Simulation summary

crystal & symmetry & system & theory & remark & result \\
\hline
Ni2Pd2CoFe5 & #123 & - & HSE06 & doubtful: it includes the strain energy of another functional's geometry & formation energy per atom -0.21 eV/atom \\
Au3Mg4As & #166 & Au-site Ag (AgAu) (14-fold site), 1 out of 12 & WC & - & density of states within about 0.4 eV of the Fermi energy 0.274 states/eV per atom \\
HfSnSi2O7 & #5 & - & PBEsol & - & compression modulus 122 GPa \\
tetragonal perovskite HfSrO3 & - & Hf-site Bi (BiHf), 1 out of 8 & PBEsol & doubtful & total magnetic moment per cell 0.110 Bohr magnetons; maximum local spin moment 0.018 Bohr magnetons \\
Ca6TaO8 & Fm-3m & Sb substituting for Ca, 16.7% Sb & optB88-vdW & - & density of states within about 0.4 eV of the Fermi energy 0.006 states/eV per atom \\
NiHf3Ge2 & #62 & (100) surface, film thickness 10.6 Å & PBEsol & - & density of states within about 0.2 eV of the Fermi energy 0.682 states/eV per atom \\
NiZnGa & Pmmm & neutral Zn interstitial, 36-atom cell & HSE06 & - & density of states within about 0.4 eV of the Fermi energy 0.273 states/eV per atom \\
AlMoTa2N2 & #11 & neutral Al on the Ta site (AlTa) (site 2 of 2), 24-atom host supercell & HISS & - & density of states within about 0.4 eV of the Fermi energy 0.144 states/eV per atom \\
Al6NiCuNb4 & #10 & - & SOGGA & - & density of states within about 0.4 eV of the Fermi energy 0.517 states/eV per atom \\
BiCo2MgO6 & #146 & neutral Bi vacancy defect (VBi), 40-atom supercell, referenced to the pure elements & r2SCAN+rVV10 & - & ΔEf 4.69 eV \\
Al3PdCa2 & #166 & neutral Al on the Ca site (AlCa), 24-atom host supercell & r2SCAN & - & mean radial displacement of the defect's first coordination shell (positive outward) -0.040 Å; maximum host-atom displacement Δr_max 0.079 Å \\
SnCdEu & #186 & Sn-site Mg (MgSn), 1 out of 12 & PBEsol & - & a-axis length 4.892 Å; unit cell dimension c 7.591 Å; doped-site bond distance d_avg, averaged over the 10 nearest neighbours 3.204 Å; change in average atomic volume 0.266 % \\